Computed values

Q: What does HSE06 give for the (11-20) face of lonsdaleite Si (slab thickness 7.6 Å, H-passivated)?
A: The calculated direct gap Eg,dir is 2.613 eV.
In experiments on bulk Si (phase not stated), the smallest direct gap is 3.4 eV (4 K).

Q: What does PBEsol give for monoclinic CoNiSe4 (space group P2/m)?
A: The cell length a is 4.836 Å, the length of lattice vector b is 3.612 Å, the cell length c is 5.791 Å, the D_calc is 7.118 g/cc, the mean nearest-neighbour distance is 2.369 Å and the β (conventional cell) is 90.08 deg.

Task: estimate the PBE+D3(BJ) result for a nanosheet of rhombohedral Sb2SeTe2 (space group R3m) (layer count 1).
Answer: cleavage energy 0.48 J m⁻²

Q: What does PBEsol give for a Co-on-Pt substitution in orthorhombic FePtPdNi (space group Pmmm) (doped with 12.5% cobalt)?
A: The near-Fermi-level density of states (DOS, window half-width ≈ 0.4 eV) is 0.916 states/eV per atom, the spin polarization P close to the Fermi level is -49.09 %, the cell spin magnetic moment is 37.99 μ_B and the maximum spin magnetic moment on a single atom is 3.102 μ_B.

Q: What does PBEsol give for the (11-20) face of rhombohedral ScGaZnO4 (space group R3m) (6.5 Å thick layer)?
A: The mean nearest-neighbour distance is 1.915 Å, the slab thickness d between the centres of the outermost atoms is 5.228 Å and the shortest interatomic contact is 1.840 Å.

Task: estimate the r2SCAN result for the neutral S vacancy in orthorhombic Rb2MnS2 (space group Ibam) (pure-element reservoirs, 30-atom supercell) (remark: not the ground state).
Answer: defect formation enthalpy ΔHf 4.53 eV

Task: estimate the PBE+D3 result for the (11-20) surface of Al2PAs (space group R3m) (9.9 Å film) (remark: doubtful: it includes the strain energy of another functional's geometry).
Answer: surface formation energy 0.96 J m⁻²

Task: estimate the PBEsol result for the (101) face of L10 NiFe (space group P4/mmm) (8.1 Å thick layer).
Answer: surface formation energy 2.51 J m⁻²